Computed values

formula & symmetry & system & theory & remark & result \\
\hline
β-Si3N4(0001) with 6.0 NH2 and 6.0 NH per nm² & - & one impact of a neutral 25 eV Ar atom, incident along the normal, on a line that passes 1.55 Å from H 0.1 Å above the top and 0.40 Å from H 0.8 Å below the top, slab at 0 K, depths below the host's highest atom, negative above it & r²SCAN molecular dynamics & one trajectory, not a mean & depth of the impinging particle after 1.2 fs of simulation time -2.68 Å; depth of the impinging particle after 7.1 fs of simulation time -2.03 Å; depth of the impinging particle after 13 fs of simulation time -1.38 Å; depth of the impinging particle after 19 fs of simulation time -0.75 Å; depth of the impinging particle after 26 fs of simulation time -0.10 Å; depth of the impinging particle after 28.7 fs of simulation time 0.10 Å \\
OH-covered m-ZrO2(001) with 7.5 nm⁻² bridge-bonded OH, after one-for-one Br-for-OH exchange of 3.7 OH nm⁻² & - & simulation cell with a 1.07 nm² cross-section parallel to the surface & HSE06//r²SCAN+rVV10 & - & vacuum level shift relative to the unmodified surface, referenced to the electrostatic potential deep in the slab 0.91 eV \\
Al3Sc & Pm-3m & L1_2 ordered cubic structure, compression along [110] under uniaxial stress (other components relaxed) & r²SCAN & - & lateral strain in the [001] direction at 12% axial compression 2.1 %; lateral strain in the [001] direction at 14% axial compression 2.5 %; lateral strain in the [001] direction at 16% axial compression 2.8 % \\
amorphous In-Zn oxide (In:Zn = 1:2) & - & H atom (neighbours Zn at 1.64 Å (which has 3 O), In at 2.18 Å (5 O); nearest O at 2.56 and 2.60 Å) at interstitial H (charge -1; as H on metal; nearest metals Zn at 1.6 Å, In at 2.2 Å, Zn at 2.4 Å, Zn at 3.1 Å and In at 3.3 Å) & LAK on r²SCAN geometries & such values missed their lab check, which had only other elements; a learned potential made the glass; usually not the lowest form at this charge & ²H C_Q 0.043 MHz; quadrupole asymmetry parameter η 0.44 \\
hexafluorobutadiene adsorbed on bare monoclinic HfO2(001) & - & coverage 0.95 per nm², intact & r²SCAN+rVV10 & the surface is metastable, as it has a lower form; at best metastable, as a reacted form is lower in r2SCAN+rVV10; a bond of the surface opens & surface distortion energy 1.78 eV; distortion energy of the adsorbate, E_dist,ads 4.10 eV; interaction energy of the deformed adsorbate and surface -8.33 eV; adsorption energy contribution from nonlocal vdW correlation -0.53 eV \\
2H-AlN & - & Ge-on-Al substitution adjacent to a Li-on-Al substitution, charge +1, spin 1, about C1 symmetry, nucleus: Al with 4 N at 1.86 to 1.89 Å, 1.89 Å from the atom with the most spin & r²SCAN on HSE06 geometries & the ground state is unsure; the isotropic part lacks core polarization & isotropic component of the aluminum-27 hyperfine interaction -13.7 MHz; ²⁷Al anisotropic hyperfine constant b (A∥ = a + 2b) 0.38 MHz \\
amorphous SiO2 with 4.1 OH per nm² & - & etch step (*O)3SiF + ClF3(g) → (*O)2SiF2 + *OClF2 (ClF3 breaking the Si-O back bond), at the Si that starts bonded to F at 1.59, O at 1.60, O at 1.61 and O at 1.63 Å, whose 1.63 Å bond breaks, 1.45 nm² cell & RPBE//r²SCAN+rVV10 & not checked against measurements; one patch of a glass that a learned potential made; one site of one small amorphous model; the reference surface relaxed to a lower form; the surface is metastable, as it has a lower form & reaction energy E_rxn of product formation at the best site located, referenced to infinitely separated reactants -1.41 eV \\
c-BN & - & C-on-N substitution adjacent to a Mg-on-B substitution, charge +1, spin 1/2, about C1 symmetry, nucleus: N with 3 B at 1.52 to 1.53 Å and 1 Mg at 1.93 Å, with the most spin & r²SCAN on HSE06 geometries & probably depends on the cell's size; in a test radical the isotropic part was over 25% off the all-electron value & isotropic hyperfine parameter A_iso of ¹⁴N 16.6 MHz; ¹⁴N anisotropic hyperfine constant b (A∥ = a + 2b) 15.4 MHz \\